According to r2SCAN50, a neutral I vacancy in YHBrI (space group P-6m2) (32-atom cell) (remark: doubtful) has a computed largest eigenvalue gap in the neighborhood of the Fermi level of 3.257 eV.

According to PET-OMat-S (machine-learned potential), SrAgCrTe3 (strontium silver chromium telluride) (space group P2_1/m) has a cell volume per atom of 27.8 Å³/atom.

According to r²SCAN, a Si substitutional on Ge (Si_Ge) (site 4 of 4) in Y3Fe2Ge7 (yttrium iron germanide) (space group P2/m) (1 in every 14 substituted) has an a-axis lattice constant of 4.180 Å, a b-axis length of 4.185 Å, a lattice constant c of 12.64 Å, an average distance from the dopant site to its 2 nearest neighbors of 2.218 Å and a relative change in mean atomic volume of -0.668 %.

At the GGA-PBEsol level, Ti2TaGe6 (titanium tantalum germanide) (space group C222) shows an enthalpy of formation of -0.47 eV atom⁻¹.

According to MACE-MPA-0 (machine-learned potential), the neutral Te self-interstitial (Te_i) in ordered Cd0.5Zn0.5Te (space group R3m) (28-atom supercell under -3% (0001) biaxial strain ({111} of the parent cubic lattice), pure-element chemical potentials) has an energy of formation of 1.82 eV.

At the HSE level, NaAg3ZrSe4 (sodium silver zirconium selenide) (space group P-43m) shows an enthalpy of formation of -0.86 eV atom⁻¹.

At the r²SCAN level, a Sn substitutional on Ru (Sn_Ru) (next to 8 Ru and 6 Si) in Ru5Si3 (ruthenium silicide) (space group Pbam) (1 in every 20 substituted) shows an electronic DOS in a window of about ±0.4 eV centered on the Fermi energy of 0.557 states/eV per atom.

At the PET-OMat-S (machine-learned potential) level, Ru2Co3Cu5 (space group P-6m2) shows a single-crystal elastic constant C44 of 62.48 GPa and a VRH Poisson's ratio of 0.297.

According to HSE, W substituting for Zr in ZrAgZn2 (space group P4/mmm) (1 in 8) has an electronic DOS in a window of about ±0.4 eV centered on the Fermi energy of 0.405 states/eV per atom.

At the SevenNet-l3i5 (machine-learned potential) level, V2CS (space group R-3m) shows an enthalpy of formation of -0.69 eV atom⁻¹.

At the GGA-PBEsol level, a neutral Nb vacancy defect (Vac_Nb) (4-fold site) in Nb5Si2P (space group Fmmm) (32 atoms/cell) shows an electronic DOS in a window of about ±0.4 eV centered on the Fermi energy of 0.461 states/eV per atom.

According to SevenNet-l3i5+D3(BJ) (machine-learned potential), TlIn3Sc4O8 (thallium indium scandium oxide) (space group Pm) has a cell volume per atom of 17.3 Å³/atom.

At the MS1 level, a nanosheet of HfTa2SnSe8 (hafnium tantalum tin selenide) (space group P2/m) (1L nanosheet) shows a work function φ of 5.24 eV.

At the vdW-DF-C09 level, neutral antisite N on the C sublattice (N_C) in Nb2CN (space group P-6m2) (32-atom supercell, elemental reference states) (remark: doubtful: it includes the strain energy of another functional's geometry) shows an energy of formation of -2.05 eV.

At the GGA-PBEsol level, the (10-10) surface of EuCdSn intermetallic (space group P6_3mc) (16.9-Å-thick slab) shows an average nearest-neighbor distance ⟨d_NN⟩ of 3.019 Å, a vertical distance between the film's topmost and bottommost nuclei of 15.75 Å and a shortest nearest-neighbor distance of 2.869 Å.

According to PET-MAD-S 1.6 (machine-learned potential), ordered Cd0.6Zn0.4Te0.6Se0.4 (space group Cm) has a bulk elastic modulus of 44 GPa.

According to r²SCAN, a Pd substitutional on Pt (Pd_Pt) (next to 6 Mg and 3 Sc) in MgScPt intermetallic (space group P31m) (1 in every 18 substituted) has an electronic DOS in a window of about ±0.4 eV centered on the Fermi energy of 0.717 states/eV per atom.

According to r2SCAN+D4, a Tl substitutional on Cd (Tl_Cd) (site 4 of 4) in ordered Cd0.5Zn0.5S0.125Se0.875 (space group Pm) (1 in every 8 substituted) has a substitutional energy of 1.63 eV.

According to PBEsol+DMFT, a Ti substitutional on Co (Ti_Co) in Heusler MnCo2Si (1 in every 16 substituted) has a largest long-lived d-shell local moment in the paramagnetic state of 3.305 μ_B and a largest equal-time local magnetic moment of any d shell of 3.506 μ_B.

At the BEEF-vdW level, neutral antisite Sb on the Ga sublattice (Sb_Ga) (next to 3 As and 3 Sb) in In4Ga3As2Sb5 (space group P1) (28-atom supercell, elemental reference states) (remark: doubtful: it includes the strain energy of another functional's geometry) shows an energy of formation of 0.43 eV.

At the WC level, TaCo4Al5 (space group P4/mmm) shows an electronic DOS in a window of about ±0.2 eV centered on the Fermi energy of 0.496 states/eV per atom.

According to GGA-PBEsol, a Fe substitutional on Ir (Fe_Ir) in MoIr3 intermetallic (space group P6_3/mmc) (1 in every 18 substituted) has a substitutional energy of 0.26 eV.

At the GAM level, the (0001) surface of TaPd3 (space group P63/mmc) (11.5 Å film) (remark: doubtful: it includes the strain energy of another functional's geometry) shows a surface energy γ of 1.67 J/m2.

At the r²SCAN level, a Ga substitutional on Si (Ga_Si) (site 3 of 3) in Y2Ir3Si5 (yttrium iridium silicide) (space group C2/c) (1 in every 20 substituted) shows an electronic DOS in a window of about ±0.4 eV centered on the Fermi energy of 0.341 states/eV per atom.